[PBEsol] delafossite CuInO2 in R-3m, rhombohedral: lattice constant a = 3.308 Å, lattice constant c = 17.260 Å; vs measured: a = 3.292, c = 17.388 Å (delafossite)